According to MACE-MPA-0 (machine-learned potential), Cd$_{4}$SnTe$_{5}$ (space group I4/mmm, #139) has a frequency of the lowest Γ-point optical mode (negative values denote imaginary frequencies) of 23.42 cm-1.
According to r2SCAN+D3(BJ), ordered In$_{0.75}$Ga$_{0.25}$Se (space group P3m1, #156) has a cell length a of 3.951 Å, a unit-cell edge length c of 16.72 Å, a density ρ of 5.363 g/cm3, an average nearest-neighbor distance of 2.600 Å, a minimum first-shell distance around Se of 2.522 Å and a maximum first-shell Se–neighbour separation r$_{max}$ of 2.628 Å.